r2SCAN predicts that an In atom (bonded to 5 O; to 4 O without the defect; 2.48 Å from the defect) at interstitial H (charge -1; as a hydroxyl; nearest metals In at 2.4 Å, In at 2.5 Å, Ga at 2.6 Å, Zn at 2.7 Å and Zn at 2.8 Å) in amorphous In-Ga-Zn oxide (In:Ga:Zn = 3:1:2) (remark: such values missed their lab check, which had only other elements; a learned potential made the glass; metals trap two of the electrons, and in HSE06 such forms are almost never as stable as charge +1) has a C_Q(¹¹⁵In) of 325 MHz and a ηQ of 0.49.